DFT results

formula & symmetry & case & theory & remark & result \\
\hline
GaAl5P5As & #156 & - & LDA & - & CBM effective mass 0.33 m0 \\
Fe3Co & #71 & +4.5% biaxial strain parallel to (010) & MACE-MPA-0 (machine-learned potential) & - & ΔE vs. the undeformed cell 52.18 meV per atom; ⟨σ∥⟩ (tension positive) 14.14 GPa \\
SbNiF6 & #148 & at 6 GPa & PBEsol & - & density of electronic states g(E) within roughly 0.2 eV on either side of the Fermi level 0.316 states/eV per atom; spin polarization near the Fermi level -68.47 %; max. atomic spin moment ms 1.500 μ_B \\
CsAsCl6 & #216 & - & SCAN & doubtful & harmonic mean of the directional hole effective masses 2.370 m0 \\